Computed values

pentatitanium trisilicide (P6_3/mcm), oxygen hopping between interstitial positions, in the fastest direction, along [001] by r2SCAN+rVV10 + harmonic transition-state theory on rescaled r2SCAN geometries and vibrations (remark: not checked against measurements) => log10 of the diffusivity in m²/s (100 °C) -42.5, log10 of the diffusivity in m²/s (400 °C) -26.4, log10 of the diffusivity in m²/s (800 °C) -19.0, activation energy of diffusion (Arrhenius slope at 400 °C) 2.67 eV, log10 of the diffusion prefactor D0 in m²/s (400 °C) -6.5
interstitially incorporated Al in amorphous Ga2O3, charge +3, mean over cells' lowest sites by r2SCAN (remark: this method missed its lab check; a learned potential made the glass) => distance from Al to its nearest atom 1.77 Å